Calculated properties

| formula | space group | system | method | result |
|---|---|---|---|---|
| CaScTiPt2(100) surface | I-4m2 | 10.9-Å-thick slab | GGA-PBEsol | density of states within about 0.2 eV of the Fermi level 1.061 states/eV per atom |
| Y4N3 | I4/mmm | (100) surface, 12.2 Å film | HSEsol | density of states within about 0.2 eV of the Fermi level 0.254 states/eV per atom |
| NiIn5 | I4/mcm | Pb substituting for In (10-fold site), 1 in 20 | r²SCAN | substitution energy 0.58 eV |
| Sr2CaBN3(110) surface | P4/mmm | 13.0-Å-thick slab | HISS | computed smallest direct gap 1.869 eV |